DFT results

| Crystal | Symmetry | Case | Method | Remark | Result |
|---|---|---|---|---|---|
| molybdenum technetium boride Mo2TcB2 | Cmmm | - | r²SCAN | - | energy of formation -0.4 eV/atom |
| KNbMoO6 | Cc | - | HSE06 with spin-orbit coupling | - | excess of the least direct gap over the band gap by HSE06 with spin-orbit coupling 0.21 eV; narrowing of HSE06's band gap by spin-orbit coupling 0.01 eV |
| Ta-Mn-Al compound TaMnAl | Cmcm | (001) face | r²SCAN | - | surface energy 2.5 J/m2 |
| cesium lithium magnesium arsenide Cs6Li4MgAs28 | Fd-3m | - | HSE | - | volume 46 Å³/atom |
| NaTlRhMo2O15P3 | P1 | - | r2SCAN+U | - | volume 13 Å³/atom |
| Co3Au | P63/mmc | - | r²SCAN | - | density 12.34 g/cm³; energy above competing phases 106 meV/atom; cohesive energy 4.29 eV/atom; states at Fermi level 0.64 per eV per atom |
| copper vanadium oxide Cu3VO3 | C2/m | - | r2SCAN+U | - | energy of formation -1.2 eV/atom |
| LiAl2Mo3O8 | R-3m | - | r2SCAN+U | - | density 5.26 g/cm³ |
| titanium manganese germanide Ti6MnGe | P-4m2 | - | r²SCAN | - | largest atomic moment 3.33 μB; magnetisation 0.04 T; size of the spin polarisation at Fermi level 2 %; lead of parallel spins over the best other order -6 meV per magnetic atom |
| Nb-Mn compound Nb2Mn | P4_2/mnm | (110) face | r²SCAN | - | surface energy 2.5 J/m2 |
| vanadium monoantimonide | P4/nmm | - | r2SCAN+rVV10 | - | largest atomic moment 1.40 μB; magnetisation 0.00 T; size of the spin polarisation at Fermi level 0.00 %; lead of parallel spins over the best other order -95.6 meV per magnetic atom |
| copper tin phosphide CuSnP | P6_3/mmc | - | r2SCAN+rVV10 | - | volume 19 Å³/atom |
| cesium manganese iodide Cs3MnI5 | I4/mcm | double counting: following, kelvin: 600 | PBEsol+DMFT at 600 K, paramagnetic | - | paramagnet's gap by DMFT 4.6 eV; paramagnet's largest lasting local moment along one axis by DMFT 4.80 μB; largest instantaneous local moment along one axis by DMFT 4.84 μB |
| CaFeSn(PO4)3 | R3c | - | r2SCAN+U | - | net moment 0.0 μB/atom |
| IrAu3OF4 | P-1 | - | r²SCAN | - | energy of formation -0.9 eV/atom |
| copper magnesium iron oxide CuMgFeO3 | Cc | - | r2SCAN+U | - | volume 12 Å³/atom |
| MnZnAl2 | P4/mmm | - | r²SCAN | - | density 5.00 g/cm³; states at Fermi level 0.369 per eV per atom |
| Ba2C3 | Cmce | - | r²SCAN | - | volume 23 Å³/atom |
| SnGaInGe2Te | Pmma | (111) face | r2SCAN+rVV10 | - | work function 4.3 eV |
| Sn4Se7 | C2 | - | vdW-DF3-opt2 | - | net moment 0.0 μB/atom |
| rhenium technetium oxide Re2TcO6 | P-31m | - | r2SCAN+U | - | bulk modulus 280 GPa |
| beryllium bismuth phosphide Be3Bi2P4 | P1 | - | r2SCAN+rVV10 | - | volume 20 Å³/atom |
| Cs5Ge2TeS6 | C2/m | (11-3) face | r²SCAN | - | surface energy 0.1 J/m2 |
| Sr4HfTiO8 | Cmmm | - | r²SCAN | - | bulk modulus 136 GPa |
| vanadium molybdenum oxide V2MoO8 | Pmmn | - | r2SCAN+rVV10 | - | density 3.81 g/cm³; energy above competing phases 34 meV/atom; cohesive energy 5.84 eV/atom |
| yttrium silicide Y2Si5 | C2/m | - | r²SCAN | - | volume 21 Å³/atom |
| iron monoselenide | I-4m2 | - | r2SCAN+rVV10 | - | largest atomic moment 3.21 μB; magnetisation 0.00 T; lead of parallel spins over the best other order -288 meV per magnetic atom |
| cesium nickel oxide CsNiO2 | Cmce | double counting: fixed, bands: pbesol, kelvin: 600 | PBEsol+DMFT at 600 K with a fixed double counting | - | magnetic ions' share of the states at the poorer edge of the gap by DMFT, taken as 0 if there is no gap or a wide band sets it 0.00 % |
| palladium gallium selenide PdGa2Se4 | C2/m | - | r2SCAN+rVV10 | - | calculated band gap 1.4 eV |
| La3Ni26 | P-3m1 | - | r²SCAN | the magnetic order is undecided | largest atomic moment 0.79 μB; magnetisation 0.41 T; size of the spin polarisation at Fermi level 58 %; lead of parallel spins over the best other order 4 meV per magnetic atom |
| Hf3WN6 | P21/c | no spin | r²SCAN | - | density 12.63 g/cm³; cohesive energy 6.91 eV/atom; states at Fermi level 0.064 per eV per atom |
| Sc2MnCo5B2 | P4/mbm | - | r²SCAN | - | volume 11 Å³/atom |